cyclo-C(CH2CH)CHCHCHCH adsorption structure on Ir(100) / rev-vdW-DF2 / net Bader charge on the adsorbate: -0.32 e / work function change on adsorption (one adsorbate per 1.19 nm²): -1.10 eV / highest harmonic wavenumber of the adsorbate: 3061 cm-1
RhH(PF3)4 on Rh(111) with 7.6 preadsorbed O atoms per nm², lateral cell area: 1.57 nm² / rev-vdW-DF2 (remark: an adsorbed state may be short-lived; it may split as it lands; the layer has a lower arrangement that the search missed; the search may have missed a lower arrangement of the layer) / net Bader charge on the adsorbate: -0.02 e / work function change on adsorption: -0.10 eV / highest harmonic wavenumber of the adsorbate: 2015 cm-1
CH3CHOH on Ru(0001) with 5.9 preadsorbed Cl atoms per nm², lateral cell area: 1.02 nm² / rev-vdW-DF2 / net Bader charge on the adsorbate: -0.15 e / work function change on adsorption: -0.13 eV / highest harmonic wavenumber of the adsorbate: 3111 cm-1
Mo(CH2CHCH2)4 on Mo(110) with 11.4 preadsorbed O atoms per nm², lateral cell area: 1.75 nm² / rev-vdW-DF2 (remark: the layer has a lower arrangement that the search missed) / net Bader charge on the adsorbate: 0.23 e / work function change on adsorption: -1.35 eV / highest harmonic wavenumber of the adsorbate: 3179 cm-1
SiCl3* on NiSi2(111) (Si-terminated) with 15.6 Ni per nm² pre-adsorbed, lateral cell area: 1.15 nm² / rev-vdW-DF2 / net Bader charge on the adsorbate: -0.25 e / work function change on adsorption: 0.29 eV / highest harmonic wavenumber of the adsorbate: 518 cm-1
NiCl2 adsorbed on Al/Ni-terminated NiAl(110) precovered with 7.5 CH3 per nm², 0.94 nm² cell / rev-vdW-DF2 (remark: the layer rearranges into a higher form than its reference, and a lower one may exist; the layer has a lower arrangement that the search missed) / net Bader charge on the adsorbate: -1.19 e / work function change on adsorption: 0.51 eV / highest harmonic wavenumber of the adsorbate: 368 cm-1
MgCp2 adsorbed on bare anatase TiO2(101), coverage 0.86 per nm², intact / r²SCAN+rVV10 (remark: partly dissociated, with a bond stretched by over 18%) / net Bader charge on the adsorbate: 0.48 e / vacuum level shift on adsorption: -0.05 eV
SiCl4 adsorbed on Si-terminated NbSi2(10-12) precovered with 6.5 Br per nm², 1.53 nm² cell / rev-vdW-DF2 (remark: the surface itself rearranges) / net Bader charge on the adsorbate: -0.01 e / work function change on adsorption: -0.06 eV / highest harmonic wavenumber of the adsorbate: 595 cm-1